DFT results

Calculations on MnHfTaO6 (Fdd2) with PBE yield a density of 7.15 g/cm³, an energy above competing phases of 46 meV/atom and a cohesive energy of 6.80 eV/atom.